## Ti(cyclo[CCHCHCHCH])(CH3)2Cp adsorbed on Si/Ti-terminated C54-TiSi2(131) (axes a < b < c)
RPBE//rev-vdW-DF2 results
remark: the same calculation in rev-vdW-DF2 missed its lab check; an adsorbate's ring lies on the surface, and has nearly left its metal
formation energy (against Ti(s), CH4(g) and H2(g)): 13.63 eV